## rearranged OH-terminated amorphous Al2O3 after adsorption of 0.9 HF/nm², reaction HF(g) → HF(surface, split or whole), surface unit cell of 1.11 nm²
r2SCAN+rVV10 results
remark: not checked against measurements; a rebuilt layer, which a real surface needn't reach; one patch of a glass that a learned potential made
average reaction energy from zero to this coverage: -1.93 eV

## Ru(0001) (clean) vs. a-InGaZnO4 (6.9 OH nm⁻²), initial uptake of bis(ethylcyclopentadienyl)ruthenium with no inhibitor, p_precursor = 10 Pa
transition-state theory on optB88-vdW//r2SCAN+rVV10 (no better than guessing on published processes) results
remark: r2SCAN+rVV10 missed its lab check on sticking probabilities; first steps on ideal surfaces, not a film's selectivity; one patch of a glass that a learned potential made; the limits are for a further step that takes 1 s or no time; the slab has a lower form; this approach missed its lab check on selectivity; uptake on Ru(0001) may be too high
lower bound on log10 of the ratio of uptake rates, Ru(0001) to InGaZnO4, at 150 °C: 0.0
log10(uptake rate on Ru(0001) / uptake rate on InGaZnO4) at 150 °C, upper limit: 15.8

## five-coordinate site of α-AlF3(01-12), reaction Al(CH3)2* + F* + Al(CH3)3(g) → Al(CH3)3* + AlF(CH3)2(g) at a top Al atom (originally bonded to 5 F), surface unit cell of 1.92 nm²
rev-vdW-DF2//r2SCAN+rVV10 results
remark: not checked against measurements; a state may be metastable; includes a rearrangement of the surface
reaction energy ΔE for taking up the ligand: 0.69 eV

## clean ruthenium (0001) surface, ordered monolayer of the alcohol C8H18O (R-OH → RO* + ½ H2, R = octyl), surface density 4.54 molecules per nm², 2 in each cell
BEEF-vdW on rev-vdW-DF2 geometries results
remark: this kind of calculation missed its lab check; such changes were mostly too negative
work function change upon coating: -1.53 eV